{"formula": "NiCp2 adsorbed on bare Rh(111)", "case": "coverage 1.01 per nm², intact", "xc": "rev-vdW-DF2", "remark": "partly dissociated, with a bond stretched by over 18%; the clean slab may have lower forms", "closest bonding distance of adsorbate Ni to surface Rh [Å]": 2.41}